Computed values

- TiN(111), with a full layer of NH in the places of the next N, Ti atom (in Cl3Ti; bonded to 3 Cl, and to 3 N of the surface) of the adsorbed product of the step N-H* + TiCl4 → N-TiCl3* + HCl, coverage 1.08 per nm²: RPBE ΔSCF on r2SCAN+rVV10 geometries (remark: its lab check passed, but had no case like this; an idealized termination; its calibration, in a metal, may not carry over; the product may have lower forms; less sure for a transition metal in a compound) Fermi-referenced Ti 2p3/2 XPS binding energy calibrated to a single measured peak 455.74 eV
- clean C54-TiSi2(001), surface Ti atom (bonded to 7 Si, and to F of the adsorbate; 0.1 Å above the adsorbate-free surface's top heavy atom) beside intact adsorbed MoF6, θ = 0.64 nm⁻²: RPBE ΔSCF on r2SCAN+rVV10 geometries (remark: its lab check passed, but had no case like this; the thin slab distorts; the surface is metastable, as it has a lower form; partly dissociated, with a bond stretched by over 18%; its calibration, in a metal, may not carry over; at best metastable, as a reacted form is lower; a bond of the surface opens) Fermi-referenced Ti 2p3/2 XPS binding energy calibrated to a single measured peak 454.11 eV
- bare anatase TiO2(001): HSE06 ΔSCF on r2SCAN+rVV10 geometries (remark: the real surface's full reconstruction is left out; the substrate's Ti line converged slowly; its calibration, in a metal, may not carry over) Ti 2p3/2 core ionization energy at an interior site around 4 Å deep (from the vacuum level, calibrated to one experimental peak) 463.15 eV
- amorphous HfO2 between TiN(001) electrodes with 5.2 more O per nm², Ti atom (bonded to 1 O at 1.80 Å and 5 N at 2.09 to 2.24 Å; bonded to the added O; in the electrode's outer plane) at interstitial O (1.8 Å into the amorphous HfO2 from the electrode's outer plane) in a stack: LAK ΔSCF on r2SCAN geometries (remark: atoms' shifts narrowly missed their lab check; one small model of the interface; the stack has a lower, rebuilt form; includes a wider rearrangement of the stack; atoms move off their sites) XPS binding energy of Ti 2p3/2 with respect to the Fermi level, calibrated to a single experimental line 455.91 eV, Ti 2p core-electron binding energy (CEBE) minus its mean inside the electrode without the defect 0.98 eV